Calculated properties

Sr4GeSeI2 (space group P2/m) was studied in r2SCAN+rVV10 (remark: doubtful), where its hole mass (harmonic mean over directions) equals 0.404 m_e. ordered GaP0.5Sb0.5 (space group Cm) was studied in PBEsol+D3(BJ), where its theoretical smallest direct gap equals 0.347 eV. Within PET-OMAD-S (machine-learned potential), ordered In0.6Ga0.4As (space group I-4m2) is found to have a mean lattice thermal conductivity at 300 K of 12.45 W/(m K), a lattice thermal conductivity across the c axis at 300 K of 14.08 W/(m K) and a mean lattice thermal conductivity at 300 K with a single isotope of each element of 12.49 W/(m K). Ru2CoNi2 (space group C2/m) was studied in HSE06 hybrid DFT (remark: doubtful: the cell isn't fully relaxed), where its magnetic moment equals 0.92 μB/atom. Within r2SCAN meta-GGA, vacancy-ordered double perovskite cesium titanium(IV) chloride (remark: without LO-TO splitting) is found to have a highest zone-center phonon of 327 cm-1. CaCuAgSi2 (space group I-4m2) was studied in AM05, where its density of states within about 0.2 eV of the Fermi level equals 0.288 states/eV per atom. Cs2RuBr5Cl (space group I4mm) was studied in HSE12s, where its theoretical band gap equals 2.00 eV. Within HSEsol, K2WOCl5 (space group I4mm) (with the lattice vectors of Rb2WOCl5) is found to have a density of states within about 0.2 eV of the Fermi level of 0.372 states/eV per atom. Sc4Ag4Al3In (space group Imm2) was studied in DFT (PBEsol) (remark: doubtful: it relaxed to a cell whose proportions differ from the given one's by over 8%), where its bulk modulus equals 90 GPa. Within optB88-vdW, Ca2CdO3 (space group P-3m1) (with the lattice vectors of Sr2CdO3) is found to have a theoretical smallest direct gap of 1.847 eV. BeZn3S4 (space group P-43m) was studied in MS2, where its volume equals 18.2 Å³/atom. Cu2CrO2 (space group P-3m1) was studied in r2SCAN+rVV10 (remark: not the ground state), where its density of states within about 0.2 eV of the Fermi level equals 0.304 states/eV per atom, its spin polarisation near the Fermi level equals 71.36 % and its largest spin moment on one atom equals 2.445 μB.